Task: estimate the r2SCAN result for VRh [Cmmm] (remark: doubtful: the cell may not be fully relaxed).
Answer: minimum distance from V to its nearest neighbors 2.331 Å

Task: estimate the r2SCAN result for B8NbV [C2/m].
Answer: minimum distance from V to its nearest neighbors 2.163 Å and longest V bond length in the first coordination shell 2.322 Å